Simulation summary

Task: estimate the HSE06 result for C interstitial near the nitrided SiO2/4H-SiC interface on the polar (0001) and (000-1) faces (0.6 Å into the amorphous SiO2 from interface 2, the C face, (000-1), of 4H-SiC against nitrided SiO2, bonded to 1 C + 1 O at charge +2, bonded to 1 C + 1 O + 1 Si at charge -2) (remark: one site in one model; a metastable level; includes a wider rearrangement of the stack; this method missed its lab check).
Answer: +2/+1 CTL referenced to the 4H-SiC VBM 0.59 eV, EC − ε(+2/+1) of 4H-SiC 2.54 eV, (+2/+1) charge transition level above the VBM of amorphous SiO2 2.87 eV and Ec − E(+2/+1), amorphous SiO2 4.61 eV